Computed values

Within r2SCAN+rVV10, monoclinic CuUBr₆ (space group C2) is found to have a magnitude of the U spin magnetic moment with spin-orbit coupling of 1.13 μ_B and a total spin magnetization with SOC of 0.94 μB per formula unit.
Within r2SCAN meta-GGA, cubic Y₆MgS₈ (space group Fm-3m) is found to have a reflectance dip wavelength of 460 nm and a R at the reflectance dip of 4 %.
Within r2SCAN meta-GGA, Y4MgSn4 (space group Pnma) is found to have an occupation n_4d per Y atom of 2.1, an yttrium 4d band centre (filled states only, Fermi level at zero) of -2.12 eV, an occupation n_5s per Sn atom of 1.4, a tin 5s band centre (filled states only, Fermi level at zero) of -7.75 eV, an occupation n_5p per Sn atom of 3.2 and a tin 5p band centre (filled states only, Fermi level at zero) of -2.44 eV.
Ba3TiMoO8 (space group R3m) was studied in r2SCAN meta-GGA, where its density equals 5.20 g/cc.
The 119Sn Mössbauer parameters of tetragonal Li₂Pd₅Sn (space group I4/mmm) was studied in r2SCAN meta-GGA, where its Sn Mössbauer isomer shift with respect to CaSnO₃ or SnO₂ equals 1.49 mm/s, its quadrupole splitting (QS) at the Sn site equals -0.24 mm/s, its Vzz(Sn) equals 2.91 ×10²¹ V/m² and its Sn quadrupolar asymmetry parameter ηQ equals 0.00.
Within HSE06 hybrid DFT, orthorhombic LiIn(CN₂)₂ (space group Pbcn) is found to have a calculated band gap of 4.25 eV.
orthorhombic Y₃Pt₂Ga₇ (space group Cmmm) was studied in r2SCAN meta-GGA, where its ratio of absorption cross-section to particle volume for a small sphere suspended in water at wavelengths of 400 to 700 nm equals 19 μm²/μm³ and its ratio of absorption cross-section to particle volume for a small sphere suspended in water at wavelengths of 700 to 1350 nm equals 4.6 μm²/μm³.
Within r2SCAN meta-GGA, tetragonal MgPd₇Te₂ (space group I4/mmm) is found to have a bulk modulus K of 127 GPa.
Within HSE06 hybrid DFT, RuIrGaGe (space group F-43m) is found to have a calculated Eg (with SOC) of 0.00 eV.
Within r2SCAN+rVV10, orthorhombic Ca₄PbBiF (space group Cmcm) is found to have a ΔEf of -1.58 eV per atom.
Within r2SCAN+U, CuSO4·3H2O (space group Cc) is found to have a magnetic moment per atom of 0.07 μB per atom.
Within r2SCAN meta-GGA, orthorhombic Gd₃Co₂Ge₃ (space group Cmcm) is found to have a saturation magnetisation μ_0M_s of 1.42 T and a spin polarization at the Fermi level of 7 %.